DFT results

nitrogen substituting for oxygen in amorphous InGaZnO4 with a low density of 5.24 g/cm³, on a host O site, original nearest neighbours Ga (1.86 Å), Ga (1.88 Å) and Zn (2.04 Å) / DD-PBE0 (remark: a learned potential made the glass; not checked against measurements, and a related check on crystals missed; one site in one model) / ΔE_rxn of O vacancy filling (½N2 reference, charge 0 → -1, E_F = E_C, negative when favored): -0.86 eV / ΔE_rxn of O vacancy filling (½N2 reference, charge +2 → -1, E_F = E_C, negative when favored): -1.42 eV